First-principles data

crystal & symmetry & system & method & calculated band gap [eV] \\
\hline
thallous fluoride (TlF) & Pbcm & - & HSE06@PBE & 3.52 \\
Ag2H2F5 & Immm & (100) surface, 7.1 Å film & DFT-HSE06 & 1.16 \\